Calculated properties

formula  space group  system  theory  remark  result
B2MoS4  P-6, no. 174  (10-11) facet  r2SCAN+rVV10  may be polar  surface energy per unit area 1.21 J/m^2
In10MgS6Se10  R3m, no. 160  -  DFT-r2SCAN  -  formation energy -0.76 eV per atom